Calculated properties

orthorhombic SnGe5Si2 (No. 35) (under biaxial strain of +4.5% in the (001) plane) was studied in DFT-PBEsol, where its V/N equals 24.6 Å3/atom. orthorhombic Ta3GeC (No. 63) was studied in PET-OMAD-S (machine-learned potential), where its bulk modulus equals 219 GPa.